{"compound": "CaYBiSe4", "space_group": "Pnma", "method": "r²SCAN+rVV10", "D_calc [g/cc]": 5.68, "decomposition energy ΔE_d (compound minus competing phases) [meV per atom]": 21, "E_coh [eV per atom]": 4.43}
{"compound": "PtGe2", "space_group": "Pnnm", "method": "r²SCAN+rVV10", "shear modulus μ [GPa]": 63, "elastic modulus (E) [GPa]": 163}